Computed values

Formula	Method	Stable charge state at midgap Fermi level [e]	q_max (stable charge states) [e]	Minimum stable defect charge q_min [e]
Rh_Pt–V_Se complex in free-standing monolayer 1T-PtSe2	dielectric-dependent range-separated hybrid r2SCAN	0.00	1	-1
iron adatom on free-standing monolayer hexagonal BN	dielectric-dependent range-separated hybrid r2SCAN	0.00	1	-1